O3-ScNaO$_{2}$, biaxially strained by +2% in the (0001) plane | GGA-PBEsol | electron effective mass 1.20 m_e
InBN$_{2}$ (space group #115) | LDA | electron effective mass 0.19 m_e
antifluorite rubidium selenide (space group #225), (001) in-plane biaxial strain of -2.25%, no out-of-plane cell relaxation | r²SCAN | electron effective mass 0.33 m_e
zinc-blende aluminum arsenide, -2% uniaxial strain parallel to [111] | GGA-PBEsol | electron effective mass 0.31 m_e [measured: unstrained AlAs (zincblende, F-43m): electron mass = 0.35 m_e (X minimum)]
fluorite-type barium fluoride, pressure: 2.5 GPa | GGA-PBE | electron effective mass 0.48 m_e
LiF (space group Fm-3m), -0.5% biaxial strain in the (111) plane | PBEsol+D3(BJ) | electron effective mass 0.89 m_e
Al$_{2}$GaP$_{2}$As (space group #156), biaxially strained by +2% in the (0001) plane | GGA-PBEsol | electron effective mass 0.13 m_e
indium aluminum phosphide (InAlP$_{2}$) (space group #156), (0001) in-plane biaxial strain of -4.5%, no out-of-plane cell relaxation | GGA-PBEsol | electron effective mass 0.33 m_e
wurtzite cadmium selenide (space group #186) | r²SCAN | electron effective mass 0.10 m_e [measured: electron mass = 0.13 m_e (mean value)]
mercury zinc sulfide (HgZnS$_{2}$) (space group #156) | GLLB-SC | electron effective mass 0.12 m_e
Al$_{2}$PSb (space group #115), pressure: 2 GPa | GGA-PBEsol (remark: doubtful) | electron effective mass 0.25 m_e
gallium aluminum arsenide (Ga$_{2}$AlAs$_{3}$) (space group #119), +2.25% uniaxial strain parallel to [100] | GGA-PBEsol | electron effective mass 0.05 m_e
magnesite (magnesium carbonate), biaxially strained by +1% in the (0001) plane | PBE+D3 | electron effective mass 1.19 m_e
lithium zirconium nitride (Li$_{2}$ZrN$_{2}$) (space group #164), biaxially strained by -0.8% in the (0001) plane | GGA-PBE | electron effective mass 0.68 m_e
InAlN2 (space group R3m) | GGA-PBE | electron effective mass 0.13 m_e
defect chalcopyrite CdAl2S4 (space group I-4) | GGA-PBE | electron effective mass 0.26 m_e
ZnTe (space group F-43m), -1% biaxial strain in the (001) plane | WC | electron effective mass 0.08 m_e [measured: unstrained ZnTe (cubic (Td), F-43m): electron mass = 0.12 m_e (single crystal)]
zinc-blende beryllium selenide | PW91 | electron effective mass 0.35 m_e
zinc-blende gallium phosphide (space group #216), pressure: 8 GPa | GGA-PBEsol | electron effective mass 0.31 m_e [measured: GaP (F-43m) at ambient pressure: electron mass = 0.35 m_e (298 K)]
zinc-blende boron arsenide, biaxially strained by +1.6% in the (111) plane | BLYP | electron effective mass 0.32 m_e
aluminum gallium nitride (Al$_{2}$GaN$_{3}$) (space group #71) | vdW-DF-cx | electron effective mass 0.38 m_e
magnesium aluminate spinel, -3% uniaxial strain parallel to [001] | GGA-PBEsol | electron effective mass 0.38 m_e
rock-salt magnesium oxide, biaxially strained by -3.6% in the (111) plane | GGA-PBEsol | electron effective mass 0.36 m_e
3C-silicon carbide, uniaxial [110] strain of +2%, laterally clamped | GFN1-xTB (tight binding) (remark: doubtful: the result may have an error that comes from the set-up or the analysis) | electron effective mass 0.44 m_e [measured: unstrained SiC (cubic, F-43m): electron mass = 0.345 m_e (average mass at X valley)]
scandium aluminum nitride (Sc$_{3}$AlN$_{4}$) (space group #139), biaxially strained by -1% in the (001) plane | LAK (remark: doubtful) | electron effective mass 0.29 m_e
AlBNP (space group P3m1), +0.5% uniaxial strain along [11-20] | GGA-PBEsol | electron effective mass 0.42 m_e
Rb3TaO8 (space group I-42m) | GGA-PBEsol | electron effective mass 1.32 m_e
rhombohedral sodium azide | r²SCAN | electron effective mass 1.49 m_e
AlB$_{2}$N$_{2}$P (space group #119), biaxially strained by +2.4% in the (001) plane | GGA-PBEsol | electron effective mass 0.35 m_e
octalithium stannate (Li$_{8}$SnO$_{6}$) (space group #148) | GLLB-SC | electron effective mass 0.70 m_e
GeSi$_{3}$ (space group #156), -1% uniaxial strain parallel to [0001] | r²SCAN | electron effective mass 0.28 m_e
BeHgS2 (space group R3m) | LAK | electron effective mass 0.19 m_e